PBEsol ΔSCF on r²SCAN+rVV10 geometries run on α-cristobalite SiO2(101) with 4.9 single silanols per nm², C atom (in C3H7Cl2HfO; bonded to H, O and 2 C) of the adsorbed product of the step O-HfCl3* + iPrOH → O-HfCl2(OiPr)* + HCl (earlier: HfCl4 binds at O-H and loses Cl as HCl), coverage 0.61 per nm² (remark: not checked against measurements; the product may have lower forms) finished: core-level C 1s binding-energy shift (relative to C bonded to H, O and 2 C in gaseous iPrOH) = -0.33 eV
PBEsol ΔSCF on r²SCAN+rVV10 geometries run on clean W(110), C atom (in C2H6Al; bonded to 3 H and Al, and to W of the surface) of the adsorbed product of the step AlMe3 → AlMe2* + Me*, adsorbed at an areal density of 0.88/nm² (remark: not checked against measurements; the product may have lower forms) finished: C 1s CLS (reference: C bonded to 3 H and Al in TMAl gas, WF of the adsorbate-free surface added) = -1.07 eV